Simulation summary

Rh$_{12}$Ce$_{4}$Si (space group No. 229), neutral Rh antisite on the Ce site, simulation box of 34 atoms by r2SCAN => mean outward NN displacement Δr around the defect -0.135 Å, max. displacement of host atoms 0.185 Å
NbYN$_{2}$O (space group No. 26) by PBEsol => hole effective mass (harmonic mean over directions) 0.897 m0, modulus of rigidity (Hill average) 67.35 GPa, Young's modulus E in the Hill approximation 179.4 GPa, ν$_{H}$ 0.332, aggregate compressional wave velocity V$_{P}$ 6.753 km s⁻¹, polycrystalline transverse sound velocity 3.390 km s⁻¹
Cr$_{3}$CN (space group No. 63), O dopant on a N site, 1 of 6 replaced by SOGGA (remark: doubtful: it includes the strain energy of another functional's geometry) => substitutional energy -0.53 eV
InClBr2 (space group P1), sheet, 1 layer by HSE06+D3 => calculated min. direct gap 4.581 eV